When a surface Hf atom (bonded to 4 O, and to 2 F of the adsorbate; 0.9 Å below the adsorbate-free surface's top heavy atom) beside reacted NF3 (split into N (on O) and 3 × F (on Hf)) on bare monoclinic HfO2(001) (coverage 0.95 per nm²) is calculated with PBEsol ΔSCF on r2SCAN+rVV10 geometries (remark: its lab check passed, but had no case like this; the surface is metastable, as it has a lower form; its calibration, in a metal, may not carry over; other products may be lower; less sure for a transition metal in a compound), the BE(Hf 4f7/2) relative to E_vac of the surface prior to adsorption (single-line experimental calibration) is 22.07 eV.